Simulation summary

Formula, Symmetry, Case, Method, Result, experiment
trigonal ordered Mg0.25Hg0.75S, "P3m1, No. 156", -, PBEsol, lowest ω_opt(Γ) (< 0 if imaginary) 22.72 cm-1, -
trigonal ZrMn2S6, "P-3m1, No. 164", -, r2SCAN+rVV10, maximum spin magnetic moment on a single atom 3.266 μB, -
tetragonal Sc3PdNi2, "P4/mmm, No. 123", -, r2SCAN+rVV10, calculated energy gap 0.00 eV, -
hexagonal Al2O3, "P6_3/mmc, No. 194", -, HSE06, calculated energy gap 6.25 eV, Al2O3 (phase not stated): band gap = 8.8 eV (direct)
rhombohedral YZrPSe, "R3m, No. 160", -, r2SCAN, E_f -1.75 eV per atom, -
monoclinic InAl3AsSb3, "Cm, No. 8", pressure: 2 GPa, HSE06, calculated energy gap 1.09 eV, -
cubic LiNiH3, "Pm-3m, No. 221", -, HSE06, calculated energy gap 0.00 eV, -
zinc-blende BeS, "F-43m, No. 216", -1% biaxial strain parallel to (110), PBEsol, volume per atom 13.9 Å³/atom, -